Calculated properties

- Cd2Hg2S3Se in Pmm2: PBEsol (remark: doubtful: the gap is so narrow that the bands may be crossed or inverted) theoretical direct gap E_g,dir 0.018 eV
- zinc-blende ZnSe in F-43m, +0.75% uniaxial strain along [110]: DD-RSH-CAM theoretical direct gap E_g,dir 2.945 eV; vs experiment: unstrained ZnSe (cubic, F-43m): band gap 2.67 eV (300 K)
- MgZn4S3Se2 in R3m, +1.2% uniaxial strain along [1-100]: GW (G₀W₀@r²SCAN) theoretical direct gap E_g,dir 2.953 eV
- BaTiNb2O8 in P-3m1: PBEsol ΔH_f -2.86 eV atom⁻¹